Calculated properties

CuAl6Sb2 (#189); r2SCAN (remark: doubtful); density of states within about 0.2 eV of the Fermi level: 0.395 states/eV per atom
KLiSn4I10 (#97); r2SCAN; volume: 38.7 Å³ per atom
Nb2TaSiGe5 (C2), -2.4% biaxial strain in the (001) plane; PET-OMat-S (machine-learned potential); volume: 15.6 Å³ per atom
TaRuFeIn (F-43m), on the lattice of TaRuFeAl; r2SCAN; magnetic moment: 0.00 μB per atom
MgMn5Se6 (#189); PBEsol; density of states within about 0.4 eV of the Fermi level: 0.536 states/eV per atom; spin polarisation near the Fermi level: -29.24 %; largest spin moment on one atom: 4.114 μB
Sn3PtSSe7 (#8); r2SCAN+rVV10; hole mass (harmonic mean over directions): 0.600 m_e; shear modulus (Hill average): 21.83 GPa; Young's modulus (Hill average): 54.39 GPa; Poisson's ratio (Hill average): 0.245
CrB-type YGe; HSE06; transverse speed of sound in a polycrystal: 3.204 km/s; elastic Debye temperature: 372.6 K
CoAu3Sn4 (#164); MACE-MPA-0 (machine-learned potential); volume: 21.8 Å³ per atom
Al7PAs4Sb2 (#160); r2SCAN; formation energy: -0.50 eV per atom
B2 YbIn; r2SCAN; density: 8.913 g/cm³
RuFe2ZnC (#123), uniaxial [001] strain of +1.2%; WC; magnetic moment: 0.78 μB per atom
Ag2CuIn4 (#12), at a pressure of 3 GPa; r2SCAN; volume: 20.3 Å³ per atom
Mn2IrNi3Ga2 (P-4m2); SevenNet-l3i5 (machine-learned potential); volume: 12.7 Å³ per atom
Au7Ag2 (#162); PBEsol; formation energy: -0.03 eV per atom
Fe2Pt2PdNi2 (C2/m), +1% uniaxial strain along [001]; PET-OMat-S (machine-learned potential); energy relative to the unstrained cell: 0.784 meV/atom; uniaxial stress, positive in tension: 1.933 GPa
Tl2HgSnS4 (#5); HSE06; calculated smallest direct gap: 2.318 eV; hole mass (harmonic mean over directions): 0.617 m_e